Simulation summary

a-SiO₂ with 4.1 F/nm², reaction MoOCl4 → MoOCl3* + Cl* (opening one of the surface's Si-O bonds), A = 1.45 nm² per cell
functional: r2SCAN+rVV10
remark: one patch of a glass that a learned potential made; the slab has a lower form
partial charge of the reacting Si atom at the transition state from Bader analysis: 3.28 e
partial charge of the reacting O atom at the transition state from Bader analysis: -1.45 e
partial charge of the reacting Mo atom at the transition state from Bader analysis: 2.50 e
partial charge of the reacting Cl atom at the transition state from Bader analysis: -0.73 e